Computed values

Mo3Ru2Cu3 (R32, no. 155) was studied in GGA-PBEsol, where its second-order elastic constant C33 equals 309.4 GPa, its second-order elastic constant C44 equals 71.44 GPa, its ν_VRH equals 0.346, its aggregate compressional wave velocity VP equals 5.713 km s⁻¹, its vt (polycrystal) equals 2.775 km s⁻¹ and its θD^el equals 388.7 K.
Within r²SCAN, ScZrTaO6 (P-31c, no. 163) (lattice parameters set to ScTiTaO6 values) is found to have a nearest-neighbor distance averaged over all atoms of 1.991 Å and a mean distance d_avg of the 6 nearest atoms from the Zr site of 2.059 Å.
Within OFR2, CsNdO2 (R-3m, no. 166) is found to have a DOS within ~0.2 eV of EF of 0.793 states/eV per atom, a mean Fermi speed of 1.116 10⁵ m/s, a spin polarization near the Fermi level of 100 % and a highest spin moment of any atom of 2.355 μ_B.
Within DFT-LDA, AlB3N4 (R3m) (remark: doubtful: it includes the strain energy of another functional's geometry) is found to have a formation enthalpy of -1.60 eV per atom.
Experiment gives HfSiO4 (hafnon (zircon structure), I41/amd) a formation enthalpy of -3.5422 eV/atom (298 K, drop solution calorimetry). Within r²SCAN, hafnium orthosilicate (F-43m, no. 216) is found to have a formation enthalpy of -3.23 eV per atom.
Within DD-RSH-CAM, Y2AsPO6 (R3m) (on the lattice of Sc2AsPO6) is found to have a calculated band-gap energy of 6.39 eV.
In3Al2As2Sb3 (R3m, no. 160) was studied in HSE, where its calculated lowest direct bandgap equals 0.329 eV.
Within DD-r²SCANH, Ba2TlVO6 (R-3, no. 148) is found to have a calculated lowest direct bandgap of 3.163 eV.
Within rMS-RPBEl, zinc-blende SiGe (F-43m) is found to have a total-energy difference E − E(ordered P4322) of 13.01 meV atom⁻¹.
Cr4AgHgSe8 (F-43m, no. 216) was studied in PET-OMat-S (machine-learned potential), where its Hill shear modulus equals 19.32 GPa, its VRH Young's modulus equals 52.61 GPa, its second-order elastic constant C11 equals 80.88 GPa, its second-order elastic constant C12 equals 54.45 GPa, its second-order elastic constant C44 equals 24.93 GPa and its ν_VRH equals 0.361.
Ti3Fe2Pt (P4/mmm, no. 123) was studied in OFR2, where its DOS within ~0.2 eV of EF equals 0.620 states/eV per atom.
Within AM05, CsHgZnSe2 (Cmme, no. 67) is found to have a DOS within ~0.2 eV of EF of 0.651 states/eV per atom.
PtPd2Al (P4/mmm, no. 123) was studied in GGA-PBEsol (remark: without LO-TO splitting), where its highest Γ-point phonon frequency equals 240 cm-1.
Sc4AuAg2Al (R-3m, no. 166) (lattice parameters set to Sc4AuAg2In values) was studied in PET-OMAD-S (machine-learned potential), where its second-order elastic constant C44 equals 28.58 GPa, its ν_VRH equals 0.324, its aggregate compressional wave velocity VP equals 4.304 km s⁻¹, its vt (polycrystal) equals 2.195 km s⁻¹ and its θD^el equals 270.9 K.
CoNiCu (P3m1, no. 156) was studied in r²SCAN-L, where its DOS within ~0.2 eV of EF equals 1.017 states/eV per atom, its mean Fermi speed equals 3.163 10⁵ m/s, its spin polarization near the Fermi level equals -68.99 % and its highest spin moment of any atom equals 1.693 μ_B.
La3CuPbS7 (P63, no. 173) was studied in HSE, where its B0 equals 47 GPa.
NiSe5SF2 (P1, no. 1) was studied in GW (G0W0 from r²SCAN) (remark: doubtful: the step to a band edge, which was taken from another method's bands, may not hold here), where its calculated band-gap energy equals 1.68 eV.
Within r²SCAN, Rh2CuAl (P2/m, no. 10) (lattice parameters set to Ni2CuAl values) is found to have a DOS within ~0.2 eV of EF of 0.456 states/eV per atom.
CoNiCuAl2 (P3m1, no. 156) (under an applied pressure of 12 GPa) was studied in EAM (force field), where its cell volume per atom equals 13.4 Å^3/atom.
Ta4Ru5Al (P4/mmm, no. 123) was studied in PET-OMat-S (machine-learned potential), where its cell volume per atom equals 15.5 Å^3/atom.
Within r²SCAN, CrTi2NbN4 (Cm, no. 8) (spin spiral, turn angle 120°) is found to have a cell volume per atom of 9.7 Å^3/atom.
Within r²SCAN+D3(BJ), CuNCO (R-3) (remark: doubtful) is found to have a me* of 2.14 m_e.
MgPd3Cu2 (P-3m1, no. 164) was studied in GGA-PBEsol, where its B0 equals 154 GPa.
TaMoPt8 (Cmmm, no. 65) was studied in PET-OMAD-S (machine-learned potential), where its Hill shear modulus equals 87.86 GPa, its VRH Young's modulus equals 237.3 GPa, its ν_VRH equals 0.350, its aggregate compressional wave velocity VP equals 4.357 km s⁻¹, its vt (polycrystal) equals 2.091 km s⁻¹ and its θD^el equals 282.7 K.
RhCoPtAl (Pmmm) (spins 120° spiral) was studied in HSE (remark: doubtful), where its total energy relative to the calculation initialised with parallel magnetic moments equals -40.41 meV per Co atom.
Sr2CdH6 (P-3m1, no. 164) was studied in HSE, where its calculated lowest direct bandgap equals 2.459 eV.
Within r²SCAN+rVV10, SnAsS3 (R-3) is found to have a ρ of 3.783 g/cc, a nearest-neighbor distance averaged over all atoms of 2.309 Å, a lattice constant a of 6.700 Å, a lattice parameter c of 19.63 Å and a mean distance d_avg of the 4 nearest atoms from the As site of 2.233 Å.
Within GGA-PBEsol, CdVF6 (Fm-3m, no. 225) (FM spin arrangement) is found to have a lattice constant a of 8.098 Å, a ρ of 3.469 g/cc and a nearest-neighbor distance averaged over all atoms of 1.887 Å.
MnFe4Co2Pd (P42/mmc, no. 131) was studied in r²SCAN, where its magnetic moment equals 2.44 μB/atom.
Nb7C2N5 (Immm, no. 71) was studied in GGA-PBEsol, where its cell volume per atom equals 10.7 Å^3/atom.
When N2 (solid) at ambient pressure is measured, the refractive index is 1.22 (4 K). elemental nitrogen (Immm, no. 71) (under an applied pressure of 4.5 GPa) was studied in HSE06+D3, where its lowest photon energy hν with α ≥ 10 μm⁻¹ equals 9.377 eV, its reflectance at 589 nm equals 3.890 %, its RI at 589 nm equals 1.491, its imaginary part of the refractive index at 589 nm equals 0.000, its RI at 193 nm equals 1.606 and its imaginary part of the refractive index at 193 nm equals 0.000.
In2Au4SbBi (Fmmm) was studied in PET-OMat-S (machine-learned potential) (remark: doubtful: it relaxed to a cell whose proportions differ from the given one's by over 8%), where its lowest Γ-point phonon frequency excluding acoustic modes (imaginary reported as negative) equals 23.86 cm-1.